DFT results

LAK on r2SCAN geometries gives an O atom (bonded to 2 Ga and 1 Zn; 3.71 Å from the defect) at interstitial H (charge -1; as a hydroxyl; nearest metals Zn at 2.3 Å, Ga at 2.4 Å, Ga at 2.5 Å, Zn at 2.6 Å and Ga at 3.3 Å) in amorphous Ga-Zn oxide (Ga:Zn = 2:1) (remark: such values missed their lab check; a learned potential made the glass; it may ionize in a larger cell; metals trap two of the electrons) a C_Q(¹⁷O) of 3.72 MHz.
LAK on r2SCAN geometries gives an O atom (bonded to 2 Ga and 1 Zn; 2.87 Å from the defect) at an O vacancy holding two H (charge 0; as two H on metals; the missing O was bonded to 2 Ga and 1 Zn; nearest metals Ga at 1.7 Å, Ga at 2.9 Å, Ga at 3.1 Å, Zn at 3.6 Å and Ga at 3.7 Å) in a-GaZnO (Ga:Zn = 1:1) (remark: such values missed their lab check; a learned potential made the glass; includes a lasting rearrangement of the glass; the sign means little, as η is near 1) a C_Q(¹⁷O) of 3.78 MHz.
r2SCAN predicts that an O atom (bonded to 3 Ga at 1.85 to 1.89 Å) (the highest in coupling of 4 such) in a-GaZnO (Ga:Zn = 5:1) (defect-free, melt-quenched sample 8) (remark: such values missed their lab check; a learned potential made the glass) has a C_Q(¹⁷O) of 5.81 MHz and a quadrupole asymmetry parameter η of 0.47.
HSE06 on r2SCAN geometries predicts that an O atom (bonded to 2 In and 1 Zn at 1.96 to 2.10 Å) in amorphous multicomponent oxide with In, Ga and Zn cations in a mole ratio of 2:1:1 (defect-free, melt-quenched sample 8) (remark: such values missed their lab check; a learned potential made the glass) has a C_Q(¹⁷O) of 6.03 MHz.
HSE06 on r2SCAN geometries predicts that an O atom (bonded to 1 In and 2 Zn; 3.01 Å from the defect) at an O vacancy holding two H (charge 0; as two H on metals; the missing O was bonded to 1 In, 1 Ga and 2 Zn; nearest metals Ga at 1.8 Å, Zn at 2.1 Å, In at 2.4 Å, Zn at 2.6 Å and Ga at 3.3 Å) in amorphous multicomponent oxide with In, Ga and Zn cations in a mole ratio of 1:1:4 (remark: such values missed their lab check; a learned potential made the glass) has a C_Q(¹⁷O) of 5.86 MHz.
r2SCAN gives an O atom (bonded to 4 In; 3.16 Å from the defect) at an O vacancy with one H 2.7 Å away (charge -1; as H on metal; the missing O was bonded to 1 In, 1 Ga and 1 Zn; the metals nearest to the vacant site are Ga at 1.6 Å, Zn at 1.7 Å, In at 2.3 Å, Zn at 3.2 Å and Zn at 3.7 Å) in amorphous multicomponent oxide with In, Ga and Zn cations in a mole ratio of 5:1:6 (remark: such values missed their lab check; a learned potential made the glass; it may ionize in a larger cell; metals trap two of the electrons, and in HSE06 such forms are almost never as stable as charge +1) a C_Q(¹⁷O) of 3.65 MHz and a quadrupole asymmetry parameter η of 0.19.
LAK on r2SCAN geometries gives an O atom (bonded to 2 In and 2 Zn; 2.90 Å from the defect) at an O vacancy with two H 4.1 and 4.2 Å away (charge 0; as two H on metals; the missing O was bonded to 4 In; the metals nearest to the vacant site are In at 2.3 Å, In at 2.6 Å, In at 2.6 Å, In at 2.8 Å and Zn at 3.0 Å) in amorphous In-Zn oxide (In:Zn = 1:2) (remark: such values missed their lab check; a learned potential made the glass) a C_Q(¹⁷O) of -1.87 MHz.
r2SCAN predicts that an O atom (of a hydroxyl; neighbours Zn at 2.03 Å (which has 4 O), In at 2.17 Å (6 O), In at 2.40 Å (6 O); H at 1.000 Å; 1.0 Å from the defect) at two interstitial H from a split H2 (charge 0; as one H on metal and a hydroxyl; the metals nearest to either H are Zn at 1.6 Å, Zn at 2.4 Å, In at 2.5 Å, Zn at 2.6 Å and In at 2.7 Å) in a-InZnO (In:Zn = 2:1) (remark: such values missed their lab check; a learned potential made the glass) has a C_Q(¹⁷O) of -4.10 MHz and a quadrupole asymmetry parameter η of 0.72.